First-principles data

NiCuSn (I4mm) was studied in MACE-MPA-0 (machine-learned potential), where its bulk modulus equals 117 GPa.